Computed values

- 3C-SiC (space group F-43m), interstitial C, net spin 1 μB at charge +1 and 2 μB at charge 0: hybrid DFT (HSE06) (remark: the spin is unsure; such barriers missed their lab check, and real ones can be far lower) classical capture barrier from the configuration-coordinate curves (electron capture at charge +1) 0.00 eV, Marcus capture barrier (electron capture at charge +1) 0.00 eV, Marcus capture barrier (hole capture at charge 0) 0.68 eV
- monoclinic Ga2O3, arsenic at the gallium position (As(Ga)), Ga site with 4 O ligands, mean bond length 1.84 Å, net spin moment 0 μB when the charge is +2 and 1 μB when it is +1: hybrid DFT (HSE06) (remark: one charge is never the lowest (negative U); the host also self-traps holes; such barriers missed their lab check, and real ones can be far lower) classical capture barrier from the configuration-coordinate curves (hole capture at charge +1) 0.40 eV